[DFT-r2SCAN] C [No. 227], under [110] uniaxial tensile stress: tensile modulus at low strain = 1196 GPa
[DFT-r2SCAN] TaC [No. 225], under [100] uniaxial tensile stress: tensile modulus at low strain = 757 GPa
[DFT-r2SCAN] TiSi2 [Fddd], C54 structure, axes b < a < c, in tension along [001], other stresses relaxed: tensile modulus at low strain = 421 GPa
[DFT-r2SCAN] InAs [No. 216], under [100] uniaxial tensile stress: tensile modulus at low strain = 51 GPa